| Compound | Space group | Case | Functional | Remark | Substitution energy [eV] |
|---|---|---|---|---|---|
| Ba2WO5 | Pnma | Pb substituting for W, 1 in 4 | PBEsol | - | 8.73 |
| tetragonal InTe | - | Nb(In) (10-fold site), site fraction 1/16 | TM | doubtful: it includes the strain energy of another functional's geometry | 2.19 |
| Pb3Sn3SeTe5 | #10 | Bi(Pb) (next to 6 Te), site fraction 1/6 | BEEF-vdW | - | 0.98 |
| YSc4O | #63 | In(Y), site fraction 1/4 | PBEsol | doubtful: it relaxed to a cell whose proportions differ from the given one's by over 8% | -1.13 |
| beta-ZrMo2O8 | - | vanadium substituting for Mo, site fraction 1/8 | r2SCAN | - | 1.09 |
| Zn3Al | #123 | Ag(Zn) (next to 4 Al and 8 Zn), site fraction 1/24 | PET-OMat-S (machine-learned potential) | - | -0.07 |
| Sc6P2Te3S | #2 | As(P), site fraction 1/6 | PBEsol | - | 0.41 |
| Y3Ag3Al8 | #12 | Ge(Al) (5-fold site), site fraction 1/16 | PBEsol | - | 0.01 |
| KC | #142 | Si(C), site fraction 1/16 | r2SCAN | - | 1.68 |
| SiSe2 | P21/c | Bi substituting for Si (site 1 of 2), 1 in 8 | r2SCAN+D3(BJ) | - | 1.64 |
| Pb2SnSe2Te | #156 | Sb(Sn), site fraction 1/4 | LDA | doubtful: it includes the strain energy of another functional's geometry | 0.93 |
| Zr2ZnSi | #5 | Nb(Zr) (next to 3 Si and 4 Zn), site fraction 1/14 | SOGGA | doubtful: it includes the strain energy of another functional's geometry | 0.65 |
| Pb4SnSeTe4 | #166 | Ga(Sn), site fraction 1/4 | HSE06 | - | 0.61 |
| ScAuAl | #190 | Ag(Au) (next to 6 Al and 3 Sc), site fraction 1/12 | HSE06 | doubtful | 1.03 |
| Mg2SiTe4 | #121 | Bi(Si), site fraction 1/8 | rev-vdW-DF2 | doubtful: it includes the strain energy of another functional's geometry | 0.77 |
| A15 Mo3Sn | - | Mg(Mo), site fraction 1/24 | PET-OMat-S (machine-learned potential) | - | 0.97 |